Calculated properties

| Formula | Case | Functional | Remark | Result |
|---|---|---|---|---|
| clean Si(001)-2×1 | reaction S (adatom) + Si (top layer) → S (top layer) + Si (adatom) (an adatom's exchange into the top layer), 2.36 nm² cell | r2SCAN+rVV10 | a bare dimer is flat rather than buckled in some state; its electronic state is in doubt | zero-point correction to the activation barrier -0.04 eV |
| (0001) surface of GaN with three quarters of the topmost gallium atoms capped by OH and the remainder by H2O | etch step *Ga + *OH + HCl(g) → *Ga-Cl + H2O(g) (HCl turning OH into H2O), 1.05 nm² cell | r2SCAN+rVV10 | other bonds change too; the polar slab has an unscreened field; the saddle covers only a later part of the step; the saddle may be that of another motion; the surface is metastable, as it has a lower form | zero-point energy (ZPE) contribution to the barrier height, relative to the path's starting point 0.01 eV; ZPE correction to ETS (referenced to separated reactants) 0.14 eV |
| Si(100)-(2×1) with H-Si-Si-H surface dimers | reaction Si-H* + AlCl3 → Si-AlCl2* + HCl (ligand exchange on a hydrogen-ended surface), 1.18 nm² cell | r2SCAN+rVV10 | - | ZPE contribution to the surface reaction barrier Ea, referenced to the adsorbed reactant -0.09 eV; zero-point vibrational energy (ZPVE) correction to the TS energy, relative to the separated reactants -0.07 eV; ZPE contribution to the adsorption energy of the precursor state before reaction 0.02 eV; ΔZPE of reaction (separated reactants → separated products) -0.04 eV |
| bare Pd(111) | reaction SiMe3(NMe2) → SiMe3* + NMe2* (dissociative adsorption), 1.05 nm² cell | r2SCAN+rVV10 | r2SCAN+rVV10's magnetism here may be an artefact | ZPE contribution to the surface reaction barrier Ea, referenced to the adsorbed reactant -0.04 eV; zero-point vibrational energy (ZPVE) correction to the TS energy, relative to the separated reactants -0.06 eV; ZPE contribution to the adsorption energy of the precursor state before reaction -0.02 eV; change in zero-point energy from the separated reactants to the product -0.06 eV |
| α-cristobalite SiO2(101) with 4.9 F atoms per nm² | ligand transfer F* + AlCl(CH3)2 → CH3* + AlFCl(CH3), which hands CH3 to a top Si atom (originally bonded to 3 O and 1 F), 1.63 nm² cell | r2SCAN+rVV10 | - | zero-point energy contribution to the activation energy from the adsorbed state 0.02 eV; ZPE correction to ETS (referenced to separated reactants) 0.05 eV; zero-point energy contribution to the adsorption energy prior to reaction 0.03 eV; ΔZPE of reaction (separated reactants → separated products) 0.03 eV |
| hydroxylated m-HfO2(001) with 7.6 bridging OH groups per nm² | reaction O-H* + (O)2Hf(NEtMe)2* → (O)3Hf(NEtMe)* + HNEtMe (later ligand exchange; following O-H* + Hf(NEtMe)4 → O-Hf(NEtMe)3* + HNEtMe and then O-H* + O-Hf(NEtMe)3* → (O)2Hf(NEtMe)2* + HNEtMe; the grafted Hf is bonded to three O of the surface), 1.06 nm² cell | r2SCAN+rVV10 | - | zero-point correction to the activation barrier -0.12 eV |
| clean m-WO3(001) | etch step NF3(g) → 2 F (each on 1 W) + NF (on 1 O) (NF3 breaking its N-F bond), 1.08 nm² cell | r2SCAN+rVV10 | - | zero-point energy contribution to the activation energy from the adsorbed state -0.03 eV; ZPE correction to ETS (referenced to separated reactants) 0.02 eV; zero-point energy contribution to the adsorption energy prior to reaction 0.05 eV; ΔE_ZPE for the reaction, from isolated reactants to product 0.04 eV |
| clean Si(001)-(2×1) surface | reaction SiH4(g) → SiH3* + H* (dissociative adsorption; SiH3 goes to the Si atom and H to the Ga atom) at the two atoms of one dimer (bare Si and bare Ga), 2.36 nm² cell | r2SCAN+rVV10 | - | ZPE contribution to the surface reaction barrier Ea, referenced to the adsorbed reactant -0.04 eV; zero-point vibrational energy (ZPVE) correction to the TS energy, relative to the separated reactants 0.00 eV; ZPE contribution to the adsorption energy of the precursor state before reaction 0.04 eV; change in zero-point energy from the separated reactants to the product 0.01 eV |